First-principles data

An In atom (bonded to 5 O; to 6 O without the defect; 2.50 Å from the defect) at an O vacancy (charge +2; the missing O was bonded to 2 In and 1 Ga; nearest metals In at 2.4 Å, In at 2.5 Å, Ga at 2.9 Å, Ga at 3.0 Å and Zn at 3.1 Å) in low-density amorphous structure of InGaZnO4 at 5.53 grams per cubic centimetre was studied in HSE06 on r²SCAN geometries (remark: such values missed their lab check, which had only other elements; a learned potential made the glass), where its quadrupole coupling C_Q of ¹¹⁵In equals 387 MHz.